Calculated properties

Calculations on the reaction Zr(CH3O)(MeCp)2(CH3)(g) + 11/4 [Al(CH3)2Cl]2(g) → ZrAl3(s) + 2/3 Al(CH3)3(g) + 11/6 AlCl3(g) + 11/3 cyclo[C(CH2)CHCHCHCH](g) + CO(g) + 25/2 H2(g) with optB88-vdW//rev-vdW-DF2 (remark: this method missed its lab check, putting depositions too far uphill) yield an electronic reaction energy of 17.46 eV, a reaction free energy with each gas at 1 bar (200 °C) of 5.90 eV, a reaction free energy with each gas at 1 bar (300 °C) of 4.01 eV and a reaction free energy with each gas at 1 bar (400 °C) of 2.11 eV.

Calculations on vanadium incorporated on the boron sublattice in c-boron nitride with G0W0 from r2SCAN + r2SCAN relaxation energies (remark: less sure for a partly filled d or f shell; the host's gap may be too narrow; not converged with the cell's size; not checked against measurements) yield a transition level above valence band (+2/+1) of 0.91 eV.